Task: estimate the the bands' velocities (r2SCAN, with PBEsol's spin-orbit correction) result for Y4Bi3Te3 (P4mm, tetragonal) (spin-orbit: if heavy).
Answer: plasma frequency (r2SCAN, with any SOC correction) 3.69 eV